When an In atom (with a share of the trapped electrons; neighbours O at 2.15, 2.18, 2.31 and 2.35 Å; nearest metal Zn at 2.64 Å; 2.8 Å from the defect) at interstitial H (charge -1; as a hydroxyl; nearest metals Ga at 2.5 Å, In at 2.8 Å, Zn at 3.1 Å, Ga at 3.2 Å and Zn at 5.4 Å) in amorphous InGaZnO4 of low density (5.24 g/cm³) is calculated with r²SCAN (remark: a learned potential made the glass; it may ionize in a larger cell; metals trap two of the electrons, and in HSE06 such forms are almost never as stable as charge +1; includes a lasting rearrangement of the glass), the increase in s-electron count within the atomic sphere relative to the same atom without the defect is 0.18.